Compound, Symmetry, System, expt., Functional, Result
A15 V3Si, Pm-3n, +1.6% uniaxial strain along [111], "unstrained V3Si (A15, Pm-3n): a = 4.728 Å; unstrained V3Si (cubic, Pm-3n): density = 5.74 g/cm³ (theoretical density)", DFT (r2SCAN), cell length a 4.686 Å; ρ 5.842 g/cm3; mean nearest-neighbour distance 2.412 Å; distance from silicon to the closest atom in its first coordination shell 2.619 Å; maximum first-shell bond length around silicon 2.620 Å; mean strain normal to the load axis -0.563 %
F6 Sn1 Sr1, R-3, -, -, r²SCAN0, calculated minimum direct band gap 9.565 eV